CuSiAsO in R3m / TPSS / theoretical smallest direct gap: 0.284 eV
Ga2Sb in P6_3/mmc / SCAN (remark: doubtful) / density of states within about 0.2 eV of the Fermi energy: 0.413 states/eV per atom
In4BAs5 in I-4 / HSE / formation enthalpy: -0.23 eV per atom
MgZn2WAs4 in I-42m / HISS (remark: doubtful) / theoretical VBM–CBM gap: 0.30 eV
NbV5In2 in I4/mmm / r2SCAN-L / density of states within about 0.4 eV of the Fermi energy: 0.840 states/eV per atom / ΔE_mix vs. P4/mmm Nb3In and P4/mmm V3In: 28.48 meV per atom
Ca3WO6 in P21/c / rev-vdW-DF2 / theoretical smallest direct gap: 3.452 eV
CuAu-ordered CuAlSe2 / r²SCAN / lowest optical phonon frequency at Γ (imaginary shown as negative): 75.12 cm-1 / average κL at 300 K: 8.467 W/(m·K) / lattice thermal conductivity perpendicular to the c axis at 300 K: 9.319 W/(m·K) / lattice contribution to the c-axis thermal conductivity at 300 K: 6.763 W/(m·K) / Tr(κL)/3 at 300 K with zero isotopic mass variance: 8.607 W/(m·K)
Al4BNSb4 in R3m / r2SCAN+SOC / density of states within about 0.2 eV of the Fermi energy: 0.103 states/eV per atom
Ta5Mo3 in Pmm2 / r²SCAN / mean atomic volume: 17.0 Å3/atom
In2Pb in C2/m / optB86b-vdW / theoretical VBM–CBM gap: 0.00 eV
TiSi3C4 in Amm2 / r²SCAN / formation enthalpy: -0.25 eV per atom
K2CdSnS4 in I-4 / PET-OMat-S+D3(BJ) (machine-learned potential) / mean atomic volume: 28.0 Å3/atom
ordered Cs0.5Rb0.5LiSnS2 in Cm / r²SCAN / lowest optical phonon frequency at Γ (imaginary shown as negative): 25.79 cm-1 / one-third of the trace of the high-frequency dielectric tensor: 4.596 / n∞ (orientational average): 2.144
RuNi2Ge3 in P4/mmm / GGA-PBEsol (remark: without LO-TO splitting) / highest phonon wavenumber at q = 0 (without LO–TO splitting): 246 cm-1
LaScS2 in P4/mmm / GGA-PBEsol (remark: without LO-TO splitting) / highest phonon wavenumber at q = 0 (without LO–TO splitting): 334 cm-1
YCrF6 in R-3, -3% (0001) biaxial strain / HLE17 / maximum spin magnetic moment on a single atom: 2.936 μ_B
CsKPdC2 in P3m1 / vdW-DF-C09 (remark: without LO-TO splitting) / highest phonon wavenumber at q = 0 (without LO–TO splitting): 1828 cm-1
ordered Nb0.4Ta0.6 in C2/m / HSE / lowest optical phonon frequency at Γ (imaginary shown as negative): 66.10 cm-1
rhombohedral KNbO3 in R3m / HSE / theoretical VBM–CBM gap: 3.48 eV
La4IrZn3 in P4/mmm / GGA-PBEsol / formation enthalpy: -0.35 eV per atom
WRh2 in Immm / r²SCAN / unit-cell edge length a: 2.732 Å / lattice constant b: 3.801 Å / unit-cell parameter c: 8.284 Å / D_calc: 15.04 g/cm3 / avg. NN distance rNN: 2.710 Å
HgI3 in C2 / HSE (remark: doubtful: it relaxed to a cell whose proportions differ from the given one's by over 8%) / theoretical smallest direct gap: 2.847 eV
Al3BN2P2 in P3m1 / GGA-PBEsol / elastic modulus C33: 314.2 GPa / elastic modulus C44: 54.06 GPa / ν (Hill average): 0.277 / Vickers hardness (empirical model): 10.97 GPa / polycrystalline longitudinal sound velocity: 9.030 km s⁻¹ / polycrystalline transverse sound velocity: 5.017 km s⁻¹
HfZr2Ga3Al6 in Fmmm / MS2 / density of states within about 0.4 eV of the Fermi energy: 0.322 states/eV per atom
ordered Hf0.75Ti0.25O2 in I-42m / HSE / theoretical smallest direct gap: 5.404 eV
Ga5Al2NAs6 in R3m / r²SCAN / D_calc: 4.857 g/cm3 / avg. NN distance rNN: 2.344 Å / unit-cell edge length a: 3.915 Å / unit-cell parameter c: 66.92 Å / average nearest-neighbor distance at the 4-coordinate N site: 2.220 Å
Sn3S2Se4 in P-3m1 / r2SCAN+rVV10 (remark: without LO-TO splitting) / highest phonon wavenumber at q = 0 (without LO–TO splitting): 333 cm-1
ordered MgS0.5Se0.25Te0.25 in C2/m / r²SCAN (remark: doubtful) / electron effective mass m*: 0.31 mₑ
HfPdCuIn in F-43m / GGA-PBEsol / density of states within about 0.2 eV of the Fermi energy: 0.381 states/eV per atom / mean Fermi speed: 5.135 10⁵ m/s / isotropic shear modulus μ (Hill approximation): 43.30 GPa / E_VRH: 118.6 GPa / elastic modulus C11: 174.4 GPa / elastic modulus C12: 140.9 GPa
ordered In0.25Al0.75As0.5Sb0.5 in R3m, +1.5% (0001) biaxial strain / PET-OMAD-S (machine-learned potential) / mean atomic volume: 27.9 Å3/atom
RhPdZnAl in P4mm / WC / theoretical VBM–CBM gap: 0.00 eV
WNiGa in P-62m / GGA-PBEsol / density of states within about 0.2 eV of the Fermi energy: 1.067 states/eV per atom / isotropic shear modulus μ (Hill approximation): 61.70 GPa / E_VRH: 170.0 GPa / elastic modulus C11: 306.0 GPa / elastic modulus C12: 168.2 GPa / elastic modulus C13: 220.4 GPa